DFT results

tetragonal zirconium silicate (ZrSiO4) (P4/nbm)
functional: PBEsol+U
computed lowest direct bandgap: 3.385 eV

BaPb2F6 (Immm), at 5 GPa
functional: MGGAC
computed lowest direct bandgap: 5.184 eV

rhombohedral MgZn2In2O6 (R3m), -1% (11-20) biaxial strain
functional: AM05
computed lowest direct bandgap: 1.181 eV

trigonal TlCdRhBr6 (P312), at the lattice parameters of TlCdRhCl6
functional: rMS-RPBEl
computed lowest direct bandgap: 1.882 eV

orthorhombic Mg2SO (Cmmm), [010]–[100] shear strain: +3.6%
functional: r²SCAN+D3(BJ)-ATM
computed lowest direct bandgap: 2.849 eV

tetragonal SnSi2 (I41/amd), -1.5% (001) biaxial strain
functional: r²SCANh
remark: doubtful
computed lowest direct bandgap: 0.748 eV

SrCaZr2O6 (Imm2)
functional: HSE03+SOC
computed lowest direct bandgap: 5.108 eV
shear modulus (VRH average): 85.91 GPa
VRH-averaged elastic modulus E: 219.4 GPa
ν_H: 0.277
longitudinal sound speed in the polycrystalline material: 7.447 km/s
transverse sound velocity v_t of the polycrystalline aggregate: 4.137 km/s

tetragonal MgCd2HgS4 (I-42m)
functional: mBEEF
computed lowest direct bandgap: 1.848 eV